formula  space group  case  theory  remark  result
low-density amorphous InGaZnO4 (4.75 g/cm³)  -  Ga atom (bonded to 4 O; 2.91 Å from the defect) at an O vacancy holding one H (charge -1; as H on metal; the missing O was bonded to 1 In, 2 Ga and 1 Zn; nearest metals Ga at 1.9 Å, Ga at 2.2 Å, In at 2.3 Å, Ga at 2.9 Å and Zn at 3.0 Å)  r2SCAN  such values missed their lab check; a learned potential made the glass; metals trap two of the electrons, and in HSE06 such forms are almost never as stable as charge +1  ⁷¹Ga quadrupole coupling constant (C_Q) -14.3 MHz; η (EFG) 0.15
AlIr  Pm-3m, no. 221  F_i center, F incorporated from HF with loss of H2, at its preferred site coordinated to 2 Al and 2 Ir  r2SCAN  not checked against measurements; the real crystal is probably full of vacancies, unlike this ideal one  E_sol (no ZPE) 4.79 eV; solution energy E_sol including zero-point energy 4.75 eV
the gas-phase dissociative electron attachment e⁻ + MoSCl3 → MoCl3⁻ + S  -  -  ωB97M-V//ωB97X-D3(BJ)  not checked against measurements; unsure, as CCSD(T) disagrees  thermochemical threshold at 0 K 1.24 eV
α-quartz silica  -  V_O-C_Si complex, C1 geometry, q = +2  HSE06 at r2SCAN's lattice  further local modes may be missing  average distance between the defect C atom and 3 neighboring O atoms 1.275 Å
F segregated at the Σ9 (114)[1-10] symmetric tilt grain boundary in fcc Rh  -  1 solute atom per 1.23 nm²  RPBE  only its sign in r2SCAN was checked against measurements; the fracture surfaces are metastable  Rice-Wang change in work of separation per solute atom, solute left in its as-cleaved position (negative if embrittling) -2.97 eV
the reaction Mo(CH2CHCH2)Cp(CO)2* → Mo(CH2CHCH)Cp(CO)2* + H* on Mo(110) precovered with 1.7 (Cp) per nm²  -  1.75 nm² cell  r2SCAN+rVV10//rev-vdW-DF2  the same calculation in rev-vdW-DF2 missed its lab check on clean surfaces' barriers; an adsorbed state may be short-lived; no saddle, as the path falls straight to the products  energy barrier of the proposed pathway from the adsorbed reactant 0.22 eV
diamond cubic silicon  -  Se_Si-N_Si complex, trigonal C_3v center, charge q = +1  HSE06 at r2SCAN's lattice  -  mean bond length d_N–Si from the defect N to its 3 nearest Si atoms (64-atom host supercell) 1.836 Å
zb-AlN:Zn,Zr with Zn on 4.17% and Zr on 4.17% of cation sites  -  fully relaxed, single Al44Zn2Zr2N48 SQS  LDA  the same calculation in HSE06 missed its lab check  calculated band gap (counting any defect levels) 1.98 eV
SiI2_ads → SiI_ads + I_ads step on the Ru/Si-terminated surface of CsCl-type RuSi(110)  -  -  optB88-vdW//rev-vdW-DF2  the same calculation in rev-vdW-DF2 missed its lab check  activation energy from the adsorbed reactant 0.06 eV; TS energy vs. gas-phase reactant -2.59 eV
initially clean Ir(111) after adsorption of 7.9 N atoms per nm²  -  0.76 nm² surface cell  r2SCAN+rVV10  from a provisional projection  average back-bond ICOHP to Ir before surface modification (bonds that stay intact, surface Ir that receives 1 added N) -1.53 eV; average back-bond ICOHP to Ir after surface modification (unbroken bonds, surface Ir with 1 added N) -1.34 eV
amorphous HfO2 surface with an OH density of 6.7 nm⁻²  -  reaction Hf(NMe2)4 → HfC8H24N4(H)* (in which the surface's O-H bond parts, with what it took from the surface in brackets; Hf(NMe2)4 = tetrakis(dimethylamido)hafnium) at a full inhibitor layer of trichloro(propyl)silane (bound by Si(nPr)Cl3 + H* → SiC3H7Cl2* + HCl; 2.5 per nm²), A = 1.19 nm², P = 10 Pa  transition-state theory on rev-vdW-DF2//r2SCAN+rVV10  not checked against measurements; one patch of a glass that a learned potential made; the product can fall back, so it assumes a further step that takes 1 s; with estimated vibrations  log10 of the site-normalised net rate (s⁻¹) at 150 °C, parallel reactions not considered -17.0; log10 of the site-normalised net rate (s⁻¹) at 250 °C, parallel reactions not considered -17.7; log10 of the site-normalised net rate (s⁻¹) at 350 °C, parallel reactions not considered -18.2
Ta/N co-substituted polar orthorhombic ZrO2, Ta at 12.5% of the cation sublattice and N at 6.25% of the anion sublattice  -  fully relaxed, single Zr28Ta4O60N4 SQS  PBEsol  -  mean static relative permittivity at constant strain 27.6; long-axis (a) static dielectric constant, strain-clamped 23.6; εb at fixed strain (static) 29.5; static relative permittivity εr along the polar c-axis at constant strain 29.7
freestanding (010)-oriented monoclinic Hf0.5Zr0.5O2 (P21/c) thin film with a thickness of 12 cation layers  -  alternating Hf/Zr atomic layers, clean surfaces  r2SCAN+rVV10  this method missed its lab check  relative change in interlayer spacing from the bulk value for cation layers 1 and 2 (layer 1 at the face with the higher vacuum level) -8.0 %; relative change in interlayer spacing from the bulk value for cation layers 2 and 3 (layer 1 at the face with the higher vacuum level) 1.7 %; relative change in interlayer spacing from the bulk value for cation layers 3 and 4 (layer 1 at the face with the higher vacuum level) -0.4 %; relative change in interlayer spacing from the bulk value for cation layers 4 and 5 (layer 1 at the face with the higher vacuum level) 0.2 %; relative change in interlayer spacing from the bulk value for cation layers 5 and 6 (layer 1 at the face with the higher vacuum level) 0.0 %; relative change in interlayer spacing from the bulk value for cation layers 6 and 7 (layer 1 at the face with the higher vacuum level) 0.1 %
Cl on O's site in amorphous In-Ga-Zn oxide (In:Ga:Zn = 1:1:2)  -  at an O site originally bonded to In at 2.04 Å, Zn at 2.07 Å, Zn at 2.10 Å, In at 2.17 Å, Fermi level at the conduction band minimum, against ½Cl2 and ½O2  DD-PBE0  a learned potential made the glass; not checked against measurements; one site in one model; includes a lasting rearrangement of the glass  defect formation energy, q = +1 1.21 eV; defect formation energy, q = -1 1.19 eV
α-alumina  R-3c, no. 167  As_Al center, charge-neutral  r2SCAN + T-matrix  not checked against measurements  phonon frequency at the scattering resonance 4.8 THz
β-Si3N4(0001) with 6.0 NH2 and 6.0 NH per nm²  -  C atom (in C2H7NSi; bonded to 3 H and N; one of 2 alike) of the adsorbed product of the step N-H* + N-SiH(NMe2)2* → (N)2SiH(NMe2)* + HNMe2 (earlier: SiH(NMe2)3 binds at N-H and loses NMe2 as HNMe2), coverage 0.67 per nm²  r2SCAN ΔSCF on r2SCAN+rVV10 geometries  its lab check passed, but had no case like this; the product may have lower forms  C 1s core ionization energy (relative to the vacuum level of the surface with no adsorbate, calibrated using one experimental peak) 289.94 eV
bare W(110) surface  -  tricarbonyl(trimethylenemethane)ruthenium adsorbed on a full inhibitor layer of acetic acid (bound by AcOH → C2H3O2* + ½ H2; 7.4 per nm²), less one molecule per cell,, 1.48 nm² supercell  r2SCAN+rVV10  -  closest O···H contact, O of the molecule to H of an inhibitor 2.67 Å; vertical distance of the precursor's Ru above the undisturbed layer's highest heavy atom 4.1 Å; total Bader charge of the adsorbed molecule -0.01 e
the gas-phase ion-pair formation e⁻ + GaCl2(OMe) → GaCl(OMe)⁺ + Cl⁻ + e⁻  -  -  CCSD(T)//ωB97X-D3(BJ)  not checked against measurements  thermochemical threshold at 0 K 8.48 eV
c-boron nitride  -  C_B center, charge 0, spin 1/2, about C3v symmetry, nucleus: B with 4 N at 1.55 to 1.60 Å, 2.56 Å from the atom with the most spin, mean of 6 alike  DD-PBE0 on HSE06 geometries  this charge is never the stable one  a_iso(¹¹B) 4.49 MHz; b(¹¹B) (A∥ = a + 2b) 1.13 MHz; nuclear quadrupole coupling constant of ¹¹B 0.46 MHz; spin-up minus spin-down electron count in the atom's Voronoi cell 0.009 electrons
Si2H6 adsorbed on the (0001) face of ruthenium with an existing adlayer of 1.9 acac/nm²  -  1.59 nm² cell, acac: acetylacetonate  optB88-vdW//rev-vdW-DF2  the same calculation in rev-vdW-DF2 missed its lab check on clean surfaces; an adsorbate has partly split; it may split as it lands  chemisorption or physisorption energy (negative if bound) -4.31 eV
calcium-doped Hf0.5Zr0.5O2, monoclinic P21/c polymorph, 3.12% cation-site substitution, 1.56% of O sites vacant as compensation  -  lattice-matched to the polar phase's (111) plane under +2% biaxial strain, own minimum-energy orientation, cation disorder from a single Zr16Hf15CaO63 SQS  r2SCAN+rVV10  -  Q_Bader(Ca), mean 1.57 e; Q_Bader(Hf), mean 2.72 e; Q_Bader(Zr), mean 2.68 e; Q_Bader(O), mean -1.35 e
CH2C(CH)NCH adsorbate on CoSi2(111), Si-terminated  -  -  optB88-vdW//rev-vdW-DF2  the same calculation in rev-vdW-DF2 missed its lab check  ΔEf (vs. CH4(g), NH3(g), H2(g)) 5.13 eV
homonuclear pair of neutral potassium atoms in isolation  -  lowest-energy state found, with respect to the isolated atoms  scalar-relativistic ωB97M-V  not checked against measurements  two-body interaction energy at 3 Å separation -0.205 eV; two-body interaction energy at 3.25 Å separation -0.429 eV
Be-doped tetragonal (P42/nmc) ZrO2 with Be on 3.12% of cation sites and compensating vacancies on 1.56% of O sites  -  lattice-matched to the polar phase's (001) plane under +2% biaxial strain, own minimum-energy orientation, cation disorder from a single Zr31BeO63 SQS  r2SCAN+rVV10  the tetragonal cell is distorted, and is tetragonal only on average  volume per cation site 35.13 Å3; mean in-plane stress (tensile positive) 6.6 GPa